First-principles data

crystal	space group	case	theory	remark	work function [eV]
strontium lead germanide (Sr₂PbGe₂)	Cmmm, no. 65	(100) surface, 8.1 Å thick	r2SCAN+rVV10	-	3.2
Hf₂GeN	P6₃/mmc, no. 194	(11-20) surface, 4.8 Å thick	DFT-HSE06	-	3.3
Mg₄PdAu₂ intermetallic	R-3m, no. 166	(0001) surface, 7.3 Å thick	DFT (LDA)	-	3.6
ordered Ta₀.₅Nb₀.₅N	P-6m2, no. 187	(11-20) surface, 4.4 Å thick	DFT-PBEsol	-	4.1
HfVS2Se2	-	neutral Hf vacancy in a sheet, 36-atom cell	DFT-PBEsol	doubtful	5.7
CoSn4	Ccce	(010) surface, 17.2 Å film	DFT-HSE06	-	4.3
Cu8Sn	I4/mmm	(100) surface, 7.8 Å film	r2SCAN+D3(BJ)	-	4.5
Hf₂Zn₃ intermetallic	-	(001) slab, ≈8 Å thick, Zn → In substitution at the outermost Zn sites	DFT-PBEsol	-	4.3
Zr4NiGe	I422	(100) surface, 9.7 Å film	DFT-r2SCAN	-	3.0
FeIr₂Ni intermetallic	I-4m2, no. 119	(100) surface, 7.3 Å thick	DFT (LDA)	-	4.9
Pt₃AgCu₈ intermetallic	C2/m, no. 12	(001) surface, 6.4 Å thick	DFT-PBEsol	doubtful: the cells may differ in a second way, such as a distortion that only some of them made, so their differences needn't come from the stated change	5.2
Nb₂PtAl₃ intermetallic	P6₃/mmc, no. 194	(10-10) surface, 9.0 Å thick	BEEF-vdW	-	4.2
calcium nickel antimonide (CaNi₄Sb₂)	I4/mcm, no. 140	(101) surface, 13.5 Å thick	DFT (LDA)	-	4.1
NbW₂Mo₄ intermetallic	I4mm, no. 107	(100) surface, 7.9 Å thick	DFT-HSE06	-	3.9
La2Ru2Al	Immm	(100) surface, 6.0 Å film	DFT-PBEsol	-	3.2
Ag₇Cu₃ intermetallic	P4/mmm, no. 123	(110) surface, 8.1 Å thick	DFT-HSE06	-	4.1